According to r2SCAN+U, BiMnVO5 (P-1) has a total magnetic moment per atom of 0.0 Bohr magnetons per atom.

At the r2SCAN meta-GGA level, CuHg$_2$GaS$_4$ (I$\bar{4}$2m) shows a total magnetic moment per atom of 0.0 Bohr magnetons per atom.

According to r2SCAN+rVV10, YTeBr (Pmmn) has a total magnetic moment per atom of 0.0 Bohr magnetons per atom.

At the r2SCAN meta-GGA level, SrCu$_5$P$_2$ (Immm) shows a total magnetic moment per atom of 0.0 Bohr magnetons per atom.